Computed values

PET-MAD-S 1.6 (machine-learned potential) gives IrTaSi (F-43m, No. 216) a VRH shear modulus G of 90.98 GPa, an E_Hill of 238.2 GPa, an elastic constant C11 of 297.1 GPa, an elastic constant C12 of 163.8 GPa, an elastic constant C44 of 112.1 GPa and a Poisson's ratio (Hill) of 0.309.